Computed values

PBEsol gives ScTiMo2C4 (P-3m1) a ΔEf of -0.5 eV/atom.